At the r2SCAN with spin–orbit coupling level, electron transport in Sr6Si2NF in Fm-3m, #225 (remark: The undoped crystal's own electrons and holes change the coefficient by 10 μV/K or more up to 10¹⁹ per cm³ at 600 K and up to 10¹⁹ at 900 K, and the second set's often at heavier doping and lower temperature too. Those values, of which some even have their sign reversed, hang on the gap, and on giving electrons and holes the same relaxation time. r2SCAN usually makes a gap too narrow. HSE06 gives these bands a gap of 0.38 eV) shows a Seebeck coefficient α for a doping density of 1e+18/cm³ at 600 K of -13 uV/K, a Seebeck coefficient α for a doping density of 1e+19/cm³ at 600 K of -201 uV/K and a Seebeck coefficient α for a doping density of 1e+20/cm³ at 600 K of -104 uV/K. According to HSE06 with spin–orbit coupling, holes in Cs3ZnCl5 in I4/mcm (remark: The holes are so heavy that they may hop rather than move in bands, which the calculation assumes) has a Seebeck coefficient α for a doping density of 1e+18/cm³ at 600 K of 801 uV/K, a Seebeck coefficient α for a doping density of 1e+19/cm³ at 600 K of 602 uV/K, a Seebeck coefficient α for a doping density of 1e+20/cm³ at 600 K of 404 uV/K and a Seebeck coefficient α for a doping density of 1e+21/cm³ at 600 K of 202 uV/K.